DFT results

Ba/Ta co-substituted Pca2₁ HfO2 (Ba on 3.12% of cation sites, Ta on 6.25% of cation sites), stress-free boundary conditions, one quasirandom Hf29Ta2BaO64 simulation cell, whole-cell polarization switching that swaps polar and spacer layers
functional: r²SCAN
remark: not checked against measurements
polarization switching barrier: 45.8 meV per formula unit
ΔE(reversed − initial), same dopant site occupancy: -0.6 meV per formula unit
½ΔP on switching, c-axis component: 51.4 μC/cm2